Simulation summary

compound; space group; system; theory; remark; result
tetragonal CrH5Rb2; P4/mmm, #123; neutral Cr vacancy defect, 32-atom host supercell; r2SCAN+rVV10; not the ground state; "calculated maximum gap around the Fermi energy 1.571 eV; calculated gap between the highest occupied and lowest unoccupied levels 0.000 eV"
cubic Ni3Sb; Pm-3n, #223; neutral interstitial N atom, 32-atom host supercell; MS-B86bl; -; density of states within about 0.4 eV of the Fermi energy 0.843 states/eV per atom